MN15 gives W substituting for V in VAl2B2O7 [R32] (1 in 4) (remark: doubtful) a computed widest gap near the Fermi level of 3.009 eV.
HSE gives In₃P₂As [P6₃mc] a computed widest gap near the Fermi level of 1.007 eV and a computed gap between filled and empty levels of 1.007 eV.